Computed values

DFT (r2SCAN) predicts that MgCaGe in P4/nmm, #129 has a volume of 24 Å³/atom.